Simulation summary

Compound & Case & Theory & Remark & Result \\
\hline
p(2×2) asymmetric-dimer reconstruction of clean Si(100) & Cl atom (bonded to Si of the surface; one of 2 alike) of reacted WCl5 (split into Cl3W (on Si) and 2 × Cl (on Si)), adsorbate coverage of 0.85 per nm² & r²SCAN ΔSCF on r²SCAN+rVV10 geometries & its lab check passed, but had no case like this; other products may be lower & Cl 2p3/2 binding energy (referenced to the vacuum level of the adsorbate-free surface, calibrated to one measured line) 204.06 eV \\
bare GaAs(110) & Cl atom (in Cl3Si; bonded to Si; one of 6 alike) of the adsorbed product of the step Si2Cl6 → SiCl3* + SiCl3* (SiCl3 = trichlorosilyl), coverage 0.74 per nm² & HSE06 ΔSCF on r²SCAN+rVV10 geometries & its lab check passed, but had no case like this; the product may have lower forms & Cl 2p3/2 binding energy (referenced to the vacuum level of the adsorbate-free surface, calibrated to one measured line) 204.25 eV \\
clean (100) facet of the cubic polymorph of TaN (distorted structure) & Cl atom (bonded to Si, and to Ta of the surface; one of 2 alike) of intact adsorbed SiH2Cl2, adsorbate coverage of 0.65 per nm² & PBEsol ΔSCF on r²SCAN+rVV10 geometries & its lab check passed, but had no case like this; the thin slab distorts; the surface is metastable, as it has a lower form; the slab is probably too thin, so it may be 0.4 eV off; at best metastable, as a reacted form is lower & BE(Cl 2p3/2) relative to the Fermi edge with single-line experimental calibration 199.76 eV \\
adsorbate-free W(110) & Cl atom (bonded to 3 W of the surface; one of 2 alike) of reacted SOCl2 (split into S (on W), O (on W) and 2 × Cl (on W)), adsorbate coverage of 0.88 per nm² & RPBE ΔSCF on r²SCAN+rVV10 geometries & its lab check passed, but had no case like this; other products may be lower & BE(Cl 2p3/2) relative to the Fermi edge with single-line experimental calibration 199.65 eV \\
hydroxylated bixbyite In$_{2}$O$_{3}$(111) surface with 3.4 bridging OH groups per nm² & Cl atom (bonded to In of the surface; accepting an H bond from O) of reacted HCl (split into Cl (on In) and H (on O)), adsorbate coverage of 0.56 per nm² & PBEsol ΔSCF on r²SCAN+rVV10 geometries & its lab check passed, but had no case like this; other products may be lower & Cl 2p3/2 binding energy (referenced to the vacuum level of the adsorbate-free surface, calibrated to one measured line) 202.87 eV \\
hydroxylated m-HfO$_{2}$(001) slab with 7.6 bridge-bonded OH per nm² of surface & Cl atom (in AlCl2; bonded to Al) of the adsorbed product of the step O-H* + AlCl3 → O-AlCl2* + HCl, adsorbate coverage of 0.95 per nm² & r²SCAN ΔSCF on r²SCAN+rVV10 geometries & its lab check passed, but had no case like this; the product may have lower forms & Cl 2p3/2 binding energy (referenced to the vacuum level of the adsorbate-free surface, calibrated to one measured line) 203.53 eV \\
bare GaN (10$\bar{1}$0) substrate & Cl atom (bonded to Si; Cl-Si 2.09 Å; one of 2 alike) of intact adsorbed Si2Cl6, adsorbate coverage of 1.01 per nm² & PBEsol ΔSCF on r²SCAN+rVV10 geometries & its lab check passed, but had no case like this; partly dissociated, with a bond stretched by over 18%; at best metastable, as a reacted form is lower & Cl 2p3/2 binding energy (referenced to the vacuum level of the adsorbate-free surface, calibrated to one measured line) 204.60 eV \\
non-crystalline Al$_{2}$O$_{3}$ layer over a non-crystalline InGaZnO$_{4}$ underlayer & added Cl atom (bonded to 1 Zn at 2.36 Å and 1 Al at 2.49 Å with an angle of 141°; 0.5 Å into the amorphous InGaZnO4 from the interface) at an O vacancy with added 2 Cl (charge +2; 1.2 Å into the amorphous InGaZnO4 from the interface) in a stack & PBEsol ΔSCF on HSE06 geometries & atoms' shifts narrowly missed their lab check; one small model of the interface; includes a wider rearrangement of the stack & Cl 2p3/2 BE vs. amorphous InGaZnO$_{4}$ VBM (calibrated to one measured line) 197.52 eV \\
bare CoSi2(111), ending in a Si-Co-Si trilayer & Cl atom (bonded to Al, and to Si of the surface; one of 2 alike) of intact adsorbed AlMeCl2, coverage 0.91 per nm² & PBEsol ΔSCF on r²SCAN+rVV10 geometries & its lab check passed, but had no case like this; at best metastable, as a reacted form is lower & BE(Cl 2p3/2) relative to the Fermi edge with single-line experimental calibration 199.05 eV \\
fluorinated wurtzite ZnO(10$\bar{1}$0) with 11.9 F per nm² & Cl atom (in ClH2Si; bonded to Si) of reacted SiH2Cl2 (split into ClFH2Si (with F from the slab, with no bond to the surface) and Cl (on Zn)), adsorbate coverage of 0.75 per nm² & HSE06 ΔSCF on r²SCAN+rVV10 geometries & its lab check passed, but had no case like this; the surface is metastable, as it has a lower form; other products may be lower & Cl 2p3/2 binding energy (referenced to the vacuum level of the adsorbate-free surface, calibrated to one measured line) 206.30 eV \\
α-cristobalite SiO$_{2}$ (101) with silanol number α$_{OH}$ = 4.9 nm⁻² (single silanols) & Cl atom (in Cl3HOV; bonded to V; one of 2 alike) of the adsorbed product of the step O-H* + VOCl3 → O-VCl3(OH)*, adsorbate coverage of 0.61 per nm² & PBEsol ΔSCF on r²SCAN+rVV10 geometries & its lab check passed, but had no case like this; the product may have lower forms & Cl 2p3/2 binding energy (referenced to the vacuum level of the adsorbate-free surface, calibrated to one measured line) 204.52 eV \\
hydroxylated m-ZrO$_{2}$($\bar{1}$11) slab with 4.5 bridge-bonded OH per nm² of surface & Cl atom (in HCl; bonded to H, and to Zr of the surface; accepting an H bond from O, donating an H bond to O) of reacted SOCl2 (split into OS (on O and Zr), HCl (with H from the slab, on Zr) and Cl (on Zr)), adsorbate coverage of 0.75 per nm² & PBEsol ΔSCF on r²SCAN+rVV10 geometries & its lab check passed, but had no case like this; other products may be lower & Cl 2p3/2 binding energy (referenced to the vacuum level of the adsorbate-free surface, calibrated to one measured line) 204.88 eV \\
pristine (0001) facet of β-phase Si$_{3}$N$_{4}$ & Cl atom (bonded to Ta, and to Si of the surface; Cl-Ta 2.85 Å, Cl-surface Si 2.08 Å) of intact adsorbed TaCl5, adsorbate coverage of 0.67 per nm² & r²SCAN ΔSCF on r²SCAN+rVV10 geometries & its lab check passed, but had no case like this; the surface is metastable, as it has a lower form; partly dissociated, with a bond stretched by over 18% & Cl 2p3/2 binding energy (referenced to the vacuum level of the adsorbate-free surface, calibrated to one measured line) 205.87 eV \\
orthorhombic Hf$_{0.5}$Zr$_{0.5}$O$_{2}$(100)/amorphous SiO$_{2}$ stack & added Cl atom (bonded to 1 Zr at 2.45 Å and 2 Hf at 2.52 to 2.84 Å; 0.6 Å into the orthorhombic Hf0.5Zr0.5O2 from the interface) at an O vacancy with added Cl (charge -1; 0.6 Å into the orthorhombic Hf0.5Zr0.5O2 from the interface) in a stack & PBEsol ΔSCF on HSE06 geometries & atoms' shifts narrowly missed their lab check; one small model of the interface; the alloy is an ordered stand-in & core-level Cl 2p3/2 binding energy (from the valence band maximum of orthorhombic Hf0.5Zr0.5O2, calibrated to one measured line) 196.98 eV \\
bare Cu$_{2}$O (111) substrate & Cl atom (in Cl2HSi; bonded to Si) of reacted SiHCl3 (split into Cl2HSi (on Cu and O) and Cl (on Cu)), adsorbate coverage of 0.81 per nm² & PBEsol ΔSCF on r²SCAN+rVV10 geometries & its lab check passed, but had no case like this; another termination may be more stable; the surface is metastable, as it has a lower form; includes a rearrangement of the slab; other products may be lower; less sure, as electrons probably drifted into a level that the hole pulls down & Cl 2p3/2 binding energy (referenced to the vacuum level of the adsorbate-free surface, calibrated to one measured line) 205.55 eV \\
pristine (010) facet of β-phase Ga$_{2}$O$_{3}$ & Cl atom (bonded to 2 Ga of the surface) of reacted SiHCl3 (split into Cl2HSi (on Ga and O) and Cl (on Ga)), adsorbate coverage of 0.73 per nm² & PBEsol ΔSCF on r²SCAN+rVV10 geometries & its lab check passed, but had no case like this; the surface is metastable, as it has a lower form; other products may be lower & Cl 2p3/2 binding energy (referenced to the vacuum level of the adsorbate-free surface, calibrated to one measured line) 205.45 eV \\
(111) surface of iridium with 25% of its fcc hollows occupied by oxygen in a 2×2 superstructure & Cl atom (bonded to Ga; one of 2 alike) of intact adsorbed GaCl3, adsorbate coverage of 0.98 per nm² & PBEsol ΔSCF on r²SCAN+rVV10 geometries & its lab check passed, but had no case like this; at best metastable, as a reacted form is lower & BE(Cl 2p3/2) relative to the Fermi edge with single-line experimental calibration 198.45 eV \\
Ru(0001) surface with a 1/4 ML p(2×2) oxygen adlayer in hcp hollow sites & Cl atom (bonded to 3 Ru of the surface; one of 2 alike) of reacted WCl6 (split into Cl4W (on O and Ru) and 2 × Cl (on Ru)), adsorbate coverage of 0.99 per nm² & PBEsol ΔSCF on r²SCAN+rVV10 geometries & its lab check passed, but had no case like this; other products may be lower & BE(Cl 2p3/2) relative to the Fermi edge with single-line experimental calibration 198.52 eV \\
adsorbate-free Co(0001) & Cl atom (bonded to 3 Co of the surface; one of 3 alike) of reacted PCl3 (split into P (on Co) and 3 × Cl (on Co)), adsorbate coverage of 1.19 per nm² & r²SCAN ΔSCF on r²SCAN+rVV10 geometries & its lab check passed, but had no case like this; other products may be lower & BE(Cl 2p3/2) relative to the Fermi edge with single-line experimental calibration 198.58 eV \\
amorphous Ta$_{2}$O$_{5}$ with 4.7 OH groups/nm² & Cl atom (bonded to Mo; accepting an H bond from O; Cl-Mo 2.36 Å) of intact adsorbed MoO2Cl2, adsorbate coverage of 0.79 per nm² & HSE06 ΔSCF on r²SCAN+rVV10 geometries & its lab check passed, but had no case like this; one small patch, and a learned potential made the glass; the surface is metastable, as it has a lower form & Cl 2p3/2 binding energy (referenced to the vacuum level of the adsorbate-free surface, calibrated to one measured line) 203.43 eV \\
bare Pd(111) & Cl atom (in Cl3Ti; bonded to Ti, and to Pd of the surface; one of 3 alike) of the adsorbed product of the step TiCl4 → TiCl3* + Cl*, coverage 0.95 per nm² & r²SCAN ΔSCF on r²SCAN+rVV10 geometries & its lab check passed, but had no case like this; the product may have lower forms & BE(Cl 2p3/2) relative to the Fermi edge with single-line experimental calibration 198.13 eV \\
bare AlN (10$\bar{1}$0) substrate & Cl atom (in Cl4Ta; bonded to Ta) of reacted TaCl5 (split into Cl4Ta (on Al and N) and Cl (on Al)), adsorbate coverage of 1.08 per nm² & r²SCAN ΔSCF on r²SCAN+rVV10 geometries & its lab check passed, but had no case like this; other products may be lower & Cl 2p3/2 binding energy (referenced to the vacuum level of the adsorbate-free surface, calibrated to one measured line) 203.43 eV \\
adsorbate-free Mo(110) & Cl atom (bonded to W, and to 3 Mo of the surface; one of 2 alike) of intact adsorbed WCl5, adsorbate coverage of 0.89 per nm² & PBEsol ΔSCF on r²SCAN+rVV10 geometries & its lab check passed, but had no case like this; at best metastable, as a reacted form is lower & BE(Cl 2p3/2) relative to the Fermi edge with single-line experimental calibration 199.58 eV \\
adsorbate-free Pt(111) & Cl atom (in Cl3Si; bonded to Si; one of 3 alike) of reacted Si2Cl6 (split into Cl3Si (on Pt), Cl2Si (on Pt) and Cl (on Pt)), adsorbate coverage of 0.94 per nm² & r²SCAN ΔSCF on r²SCAN+rVV10 geometries & its lab check passed, but had no case like this; other products may be lower & BE(Cl 2p3/2) relative to the Fermi edge with single-line experimental calibration 198.73 eV \\